First-principles data

beta-GeS2 [P21/c] / HSE06+D3 / magnetization M 0.0 μ_B/atom
rhombohedral Ag7Hf6F31 [R-3] / r2SCAN0 / magnetization M 0.0 μ_B/atom
orthorhombic La2(CN2)NCl [Cmmm] / r2SCAN+rVV10 / magnetization M 0.0 μ_B/atom
orthorhombic ScRuSi [Pnma] / r²SCAN / magnetization M 0.0 μ_B/atom
rhombohedral Li3Ti4O8 [R-3m] / r²SCAN / magnetization M 0.0 μ_B/atom
orthorhombic MgFeGeO4 [Pnma] / r2SCAN+U / magnetization M 0.0 μ_B/atom
orthorhombic KPbPS4 [Pnma] / r2SCAN+rVV10 / magnetization M 0.0 μ_B/atom
orthorhombic ZrCu7Al5 [Imm2] / r²SCAN / magnetization M 0.0 μ_B/atom